Simulation summary

- MoGeO4 [#109]: PBEsol+DMFT largest long-lived d-shell local moment in the paramagnetic state 1.701 μB, largest instantaneous d-shell magnetic moment 2.149 μB
- Fe2Ga3 intermetallic [#164], (0001) slab, 4.9 Å film: PBEsol+DMFT largest long-lived d-shell local moment in the paramagnetic state 1.570 μB, largest instantaneous d-shell magnetic moment 2.185 μB, mass enhancement m*/m 4.147
- HfFe6Sn6 intermetallic [#191], (10-11) slab, 4.1 Å film: PBEsol+DMFT (remark: not the ground state) largest long-lived d-shell local moment in the paramagnetic state 2.082 μB, largest instantaneous d-shell magnetic moment 2.489 μB
- glaserite-type Rb3NaRu2O8, neutral Na self-interstitial, 28-atom cell: PBEsol+DMFT largest long-lived d-shell local moment in the paramagnetic state 1.442 μB, largest instantaneous d-shell magnetic moment 2.056 μB
- VIr3 [Pm-3m], Fe substituting for Ir, 16.7% Fe: PBEsol+DMFT largest long-lived d-shell local moment in the paramagnetic state 1.017 μB, largest instantaneous d-shell magnetic moment 2.076 μB
- TaMn2Ga intermetallic [#225], neutral vacancy on the Mn sublattice, 32-atom cell: PBEsol+DMFT largest long-lived d-shell local moment in the paramagnetic state 1.579 μB, largest instantaneous d-shell magnetic moment 2.388 μB
- PtCoRh4Al6 intermetallic [#38]: PBEsol+DMFT largest long-lived d-shell local moment in the paramagnetic state 0.223 μB, largest instantaneous d-shell magnetic moment 1.352 μB, mass enhancement m*/m 1.189
- scandium indium chromium fluoride ScInCrF6 [#5]: PBEsol+DMFT largest long-lived d-shell local moment in the paramagnetic state 3.930 μB, largest instantaneous d-shell magnetic moment 3.957 μB
- Mn3In2Al intermetallic [#10]: PBEsol+DMFT largest long-lived d-shell local moment in the paramagnetic state 3.322 μB, largest instantaneous d-shell magnetic moment 3.506 μB
- RuAl5 intermetallic [#140]: PBEsol+DMFT largest long-lived d-shell local moment in the paramagnetic state 0.061 μB, largest instantaneous d-shell magnetic moment 1.353 μB
- Cr4AgZnSe8 [I-4m2], Br substituting for Se (next to 1 Ag and 3 Cr), 1 in 16: PBEsol+DMFT largest long-lived d-shell local moment in the paramagnetic state 3.318 μB, largest instantaneous d-shell magnetic moment 3.525 μB
- manganese zirconium tungsten oxide Mn2ZrWO8 [#65], (010) slab, 7.0 Å film: PBEsol+DMFT (remark: not the ground state) largest long-lived d-shell local moment in the paramagnetic state 3.913 μB, largest instantaneous d-shell magnetic moment 3.989 μB
- yttrium chromium carbide Y2Cr2C3 [#12]: PBEsol+DMFT largest long-lived d-shell local moment in the paramagnetic state 0.268 μB, largest instantaneous d-shell magnetic moment 1.892 μB
- TiSnSe2Te2 [#10]: PBEsol+DMFT largest long-lived d-shell local moment in the paramagnetic state 0.087 μB, largest instantaneous d-shell magnetic moment 1.475 μB, mass enhancement m*/m 1.047
- HfMo2Ti2S5Se5 [Cm]: PBEsol+DMFT largest long-lived d-shell local moment in the paramagnetic state 0.723 μB, largest instantaneous d-shell magnetic moment 1.936 μB, mass enhancement m*/m 1.421
- Mn2IrCo2NiGa2 [#115]: PBEsol+DMFT largest long-lived d-shell local moment in the paramagnetic state 3.438 μB, largest instantaneous d-shell magnetic moment 3.620 μB